{"formula": "cubic perovskite BTO", "case": "ε_biax = -1.6% in the (001) plane", "xc": "DFT-PBEsol", "energy relative to the unstrained structure [meV/atom]": 7.817, "avg. in-plane stress (+ = tension) [GPa]": -6.176}
{"formula": "CoNiAs2", "sg": "P-3m1", "case": "-2.4% uniaxial strain along [11-20]", "xc": "PET-MAD-S 1.6 (machine-learned potential)", "energy relative to the unstrained structure [meV/atom]": 4.086, "uniaxial normal stress (compression negative) [GPa]": -3.790}
{"formula": "LiBiCr4O8", "sg": "I-4m2, no. 119", "case": "+3.6% strain applied along the [100] axis", "xc": "SevenNet-l3i5 (machine-learned potential)", "remark": "doubtful", "energy relative to the unstrained structure [meV/atom]": 4.083, "uniaxial normal stress (compression negative) [GPa]": 3.081}
{"formula": "Co2GeSi", "sg": "P21", "case": "-0.5% uniaxial strain along [010]", "xc": "DFT-PBE", "energy relative to the unstrained structure [meV/atom]": 0.215, "uniaxial normal stress (compression negative) [GPa]": -1.128}
{"formula": "Fe9CoPd2", "sg": "P4/mmm, no. 123", "case": "+1.5% biaxial strain parallel to (001), zero out-of-plane strain", "xc": "EAM (force field)", "energy relative to the unstrained structure [meV/atom]": 6.384, "avg. in-plane stress (+ = tension) [GPa]": 5.461}
{"formula": "ZrTiO4", "sg": "Pc", "case": "+1.5% uniaxial strain along [100]", "xc": "DFT-PBEsol", "energy relative to the unstrained structure [meV/atom]": 1.762, "uniaxial normal stress (compression negative) [GPa]": 3.698}
{"formula": "rock-salt gallium nitride", "sg": "Fm-3m, no. 225", "case": "+1.6% axial strain along [111] at fixed cross-section", "xc": "PET-MAD-S 1.6+D3(BJ) (machine-learned potential)", "energy relative to the unstrained structure [meV/atom]": 3.941, "uniaxial normal stress (compression negative) [GPa]": 8.519}
{"formula": "Ga2AlInO6", "sg": "R3", "case": "-3% biaxial strain in the (0001) plane", "xc": "PET-OMat-S (machine-learned potential)", "energy relative to the unstrained structure [meV/atom]": 25.98, "avg. in-plane stress (+ = tension) [GPa]": -13.64}
{"formula": "KLaSiS4", "sg": "P21/m", "case": "-1.5% uniaxial strain along [100], other dimensions held", "xc": "MACE-MPA-0 (machine-learned potential)", "energy relative to the unstrained structure [meV/atom]": 1.053, "uniaxial normal stress (compression negative) [GPa]": -0.846}
{"formula": "EuGeN2", "sg": "P3m1, no. 156", "case": "+2.4% strain applied along the [1-100] axis", "xc": "MACE-MPA-0 (machine-learned potential)", "remark": "doubtful: it relaxed to a cell whose proportions differ from the given one's by over 8%", "energy relative to the unstrained structure [meV/atom]": 1.953, "uniaxial normal stress (compression negative) [GPa]": 1.439}
{"formula": "rock-salt lanthanum phosphide", "sg": "Fm-3m, no. 225", "case": "under +3.6% shear between [110] and [001]", "xc": "AM05", "energy relative to the unstrained structure [meV/atom]": 3.671, "σ_shear [GPa]": 1.201}
{"formula": "SnGeSi2O8", "sg": "Pm", "case": "-1.5% biaxial strain in the (001) plane", "xc": "rigid-ion Morse (force field)", "energy relative to the unstrained structure [meV/atom]": 6.077, "avg. in-plane stress (+ = tension) [GPa]": -6.994}
{"formula": "zinc-blende AlP", "sg": "F-43m", "case": "+0.8% biaxial strain in the (111) plane", "xc": "MACE-MPA-0 (machine-learned potential)", "energy relative to the unstrained structure [meV/atom]": 1.653, "avg. in-plane stress (+ = tension) [GPa]": 1.584}
{"formula": "ordered Sn0.75Ge0.25O", "sg": "C2/m, no. 12", "case": "-1.5% strain applied along the [001] axis", "xc": "rev-vdW-DF2", "energy relative to the unstrained structure [meV/atom]": 0.602, "uniaxial normal stress (compression negative) [GPa]": -0.519}
{"formula": "L12 Pt3Ni", "sg": "Pm-3m", "case": "+0.5% biaxial strain in the (001) plane", "xc": "SevenNet-l3i5 (machine-learned potential)", "energy relative to the unstrained structure [meV/atom]": 0.530, "avg. in-plane stress (+ = tension) [GPa]": 1.142}
{"formula": "SrMgSe2", "sg": "R-3m, no. 166", "case": "ε_biax = -1.5% in the (0001) plane", "xc": "DFT-PBE", "energy relative to the unstrained structure [meV/atom]": 3.541, "avg. in-plane stress (+ = tension) [GPa]": -1.486}